Computed values

compound, space group, theory, result
Zr5Al2C3, R-3m, r2SCAN, Drude plasma energy ħΩ_p 3.52 eV; square root of the mean-square Fermi velocity 5.42 ×10⁵ m/s; resistivity–mean free path product (ρλ) 22.2 ×10⁻¹⁶ Ω m²; min. plasma freq. 1.46 eV; largest intraband plasma frequency 4.18 eV; ρλ product along the best axis 16.0 ×10⁻¹⁶ Ω m²
IrAuZn2, P4/mmm, r2SCAN, Drude plasma energy ħΩ_p 5.82 eV; square root of the mean-square Fermi velocity 9.68 ×10⁵ m/s; resistivity–mean free path product (ρλ) 14.6 ×10⁻¹⁶ Ω m²; min. plasma freq. 5.34 eV; largest intraband plasma frequency 6.04 eV; ρλ product along the best axis 13.2 ×10⁻¹⁶ Ω m²
Hf10CuSb5, I422, r2SCAN, Drude plasma energy ħΩ_p 2.48 eV; square root of the mean-square Fermi velocity 3.22 ×10⁵ m/s; resistivity–mean free path product (ρλ) 28.1 ×10⁻¹⁶ Ω m²; min. plasma freq. 1.74 eV; largest intraband plasma frequency 3.52 eV; ρλ product along the best axis 15.1 ×10⁻¹⁶ Ω m²
Hf8Pd3In, "P4/mmm, No. 123", r2SCAN, Drude plasma energy ħΩ_p 3.66 eV; square root of the mean-square Fermi velocity 3.88 ×10⁵ m/s; resistivity–mean free path product (ρλ) 15.3 ×10⁻¹⁶ Ω m²; min. plasma freq. 2.80 eV; largest intraband plasma frequency 4.02 eV; ρλ product along the best axis 12.5 ×10⁻¹⁶ Ω m²
Sr2Rh3ZnSn4, "P-4m2, No. 115", r2SCAN, Drude plasma energy ħΩ_p 4.24 eV; square root of the mean-square Fermi velocity 4.95 ×10⁵ m/s; resistivity–mean free path product (ρλ) 14.5 ×10⁻¹⁶ Ω m²; min. plasma freq. 2.96 eV; largest intraband plasma frequency 4.76 eV; ρλ product along the best axis 11.7 ×10⁻¹⁶ Ω m²
Ba2PdAu3Sn4, "P-4m2, No. 115", r2SCAN, Drude plasma energy ħΩ_p 4.55 eV; square root of the mean-square Fermi velocity 6.62 ×10⁵ m/s; resistivity–mean free path product (ρλ) 16.6 ×10⁻¹⁶ Ω m²; min. plasma freq. 3.26 eV; largest intraband plasma frequency 5.08 eV; ρλ product along the best axis 13.1 ×10⁻¹⁶ Ω m²
ScHfPtZn, "F-43m, No. 216", r2SCAN, Drude plasma energy ħΩ_p 4.81 eV; square root of the mean-square Fermi velocity 4.37 ×10⁵ m/s; resistivity–mean free path product (ρλ) 9.89 ×10⁻¹⁶ Ω m²
RbRa4F10, I4/mmm, r2SCAN, Drude plasma energy ħΩ_p 0.47 eV; square root of the mean-square Fermi velocity 0.39 ×10⁵ m/s; resistivity–mean free path product (ρλ) 103 ×10⁻¹⁶ Ω m²; min. plasma freq. 0.10 eV; largest intraband plasma frequency 0.57 eV; ρλ product along the best axis 70.3 ×10⁻¹⁶ Ω m²
TaNb2Ru, "F-43m, No. 216", r2SCAN, Drude plasma energy ħΩ_p 5.79 eV; square root of the mean-square Fermi velocity 6.13 ×10⁵ m/s; resistivity–mean free path product (ρλ) 9.67 ×10⁻¹⁶ Ω m²
Hf3Pd2N, Cmmm, r2SCAN, Drude plasma energy ħΩ_p 3.74 eV; square root of the mean-square Fermi velocity 3.64 ×10⁵ m/s; resistivity–mean free path product (ρλ) 14.5 ×10⁻¹⁶ Ω m²; min. plasma freq. 3.39 eV; largest intraband plasma frequency 4.27 eV; ρλ product along the best axis 11.5 ×10⁻¹⁶ Ω m²
MoO2, "Pnma, No. 62", r2SCAN+U, Drude plasma energy ħΩ_p 0.53 eV; square root of the mean-square Fermi velocity 1.62 ×10⁵ m/s; resistivity–mean free path product (ρλ) 325 ×10⁻¹⁶ Ω m²; min. plasma freq. 0.42 eV; largest intraband plasma frequency 0.70 eV; ρλ product along the best axis 222 ×10⁻¹⁶ Ω m²
Y2Ti4Si3N3, "C2/c, No. 15", r2SCAN, Drude plasma energy ħΩ_p 3.11 eV; square root of the mean-square Fermi velocity 3.44 ×10⁵ m/s; resistivity–mean free path product (ρλ) 19.5 ×10⁻¹⁶ Ω m²; min. plasma freq. 1.98 eV; largest intraband plasma frequency 3.64 eV; ρλ product along the best axis 15.0 ×10⁻¹⁶ Ω m²
Sr2Pt, "P-62m, No. 189", r2SCAN, Drude plasma energy ħΩ_p 1.59 eV; square root of the mean-square Fermi velocity 4.03 ×10⁵ m/s; resistivity–mean free path product (ρλ) 82.3 ×10⁻¹⁶ Ω m²; min. plasma freq. 1.53 eV; largest intraband plasma frequency 1.62 eV; ρλ product along the best axis 81.0 ×10⁻¹⁶ Ω m²
LiIrSn4, I4/mcm, r2SCAN, Drude plasma energy ħΩ_p 2.69 eV; square root of the mean-square Fermi velocity 5.01 ×10⁵ m/s; resistivity–mean free path product (ρλ) 40.5 ×10⁻¹⁶ Ω m²; min. plasma freq. 1.91 eV; largest intraband plasma frequency 3.81 eV; ρλ product along the best axis 21.9 ×10⁻¹⁶ Ω m²
Ba3GaSb2O9, "P-3m1, No. 164", r2SCAN, Drude plasma energy ħΩ_p 2.91 eV; square root of the mean-square Fermi velocity 9.50 ×10⁵ m/s; resistivity–mean free path product (ρλ) 55.2 ×10⁻¹⁶ Ω m²; min. plasma freq. 1.85 eV; largest intraband plasma frequency 3.31 eV; ρλ product along the best axis 42.6 ×10⁻¹⁶ Ω m²
Ru2PdGa3, "Cmmm, No. 65", r2SCAN, Drude plasma energy ħΩ_p 4.73 eV; square root of the mean-square Fermi velocity 7.69 ×10⁵ m/s; resistivity–mean free path product (ρλ) 17.3 ×10⁻¹⁶ Ω m²; min. plasma freq. 4.02 eV; largest intraband plasma frequency 5.29 eV; ρλ product along the best axis 14.2 ×10⁻¹⁶ Ω m²